{"compound": "(1 3 1) Ta3O7F surface", "space_group": "Cmmm", "system": "terminated by a half layer of OF, with 2 O beneath, from the bulk band edges", "method": "r²SCAN", "electron affinity [eV]": 6.03}
{"compound": "β-BiFeO3", "space_group": "Pnma", "system": "neutral O vacancy, site 8d at 0.2 0.55 0.69, O-rich", "method": "r2SCAN+U", "remark": "Another defect let the crystal relax to a form that is 4 meV per atom lower, so the crystal is unstable at 0 K", "formation energy E_f [eV]": 3.58}
{"compound": "(10-10) Zr6TiBi2 surface", "space_group": "P-62m", "system": "Zr-terminated, with Bi beneath", "method": "r²SCAN", "surface energy [J/m²]": 1.26}
{"compound": "(1 1 0) La5Ge6 surface", "space_group": "Cmmm", "system": "Ge-terminated, with La, Ge and La beneath", "method": "r²SCAN", "E_vac − E_F [eV]": 3.05}
{"compound": "ordered AgIn0.5Ga0.5S2", "space_group": "I-4", "method": "r²SCAN", "ΔH_f [eV atom⁻¹]": -0.60}
{"compound": "Lu0.5Bi1.5Ru2O7", "space_group": "Fd-3m", "system": "chemically disordered alloy", "method": "HSE", "calculated bandgap [eV]": 1.14}
{"compound": "anhydrous calcium tartrate", "space_group": "C2/c", "system": "chlorine incorporated on the oxygen sublattice (Cl_{O}), frac. coords [0.1, 0.46, 0.8], Wyckoff symbol 8f", "method": "r2SCAN+rVV10 with HSE06 band edges", "number of unpaired spins in charge state +1": 0.00, "number of unpaired spins in charge state 0": 1, "number of unpaired spins in charge state -1": 0.00}
{"compound": "kutnahorite (CaMn(CO3)2)", "system": "(0001) slab, terminated by a half layer of Ca, with CO3 beneath", "method": "r2SCAN+U", "surface energy [J/m²]": 0.83}
{"compound": "(0 1 0) Sr2CoRhO5 surface", "space_group": "Cmc2_1", "system": "terminated by a half layer of O, with Co beneath", "method": "r2SCAN+U", "tensile surface stress τ averaged over in-plane directions [N/m]": 0.9}
{"compound": "(10-11) ScCrN2 surface", "space_group": "R-3m", "system": "terminated by a half layer of Cr, with N beneath", "method": "r²SCAN", "calculated electronic band gap of the surface [eV]": 0.82}
{"compound": "Zn2VN3", "space_group": "Cmc2_1", "system": "aluminum incorporated on the zinc sublattice (Al_{Zn})", "method": "r2SCAN with HSE06 band edges", "remark": "further charges may be stable", "transition level ε(1+/0) measured from the VBM [eV]": 2.30, "donor ionization energy (1+/0) [eV]": 0.04}
{"compound": "TmNiC2", "space_group": "Amm2", "system": "neutral vacant carbon site (Va_{C}), C-rich regime", "method": "r²SCAN", "formation energy E_f [eV]": 1.81}
{"compound": "BaAl2GeSi", "space_group": "I4/mmm", "system": "chemically disordered alloy", "method": "r²SCAN", "⟨d_NN(Al–Ge)⟩ [Å]": 2.58, "⟨d_NN(Al–Si)⟩ [Å]": 2.54}
{"compound": "AgAlGe2O6", "space_group": "C2/c", "system": "(110) surface, ending in half a plane of O over half a plane of O and Ag, from the bulk band edges", "method": "r²SCAN", "electron affinity [eV]": 5.84}
{"compound": "pyrochlore La2Hf2O7", "space_group": "Fd-3m", "system": "La vacancy", "method": "r2SCAN with HSE06 band edges", "number of unpaired spins in charge state +3": 0.00, "number of unpaired spins in charge state +2": 1, "number of unpaired spins in charge state 0": 1, "number of unpaired spins in charge state -1": 0.00, "number of unpaired spins in charge state -2": 1, "number of unpaired spins in charge state -3": 0.00}
{"compound": "(10-10) La3AgGeS7 surface", "space_group": "P6_3", "system": "S-terminated, with S and La beneath", "method": "r²SCAN", "surface energy [J/m²]": 0.63}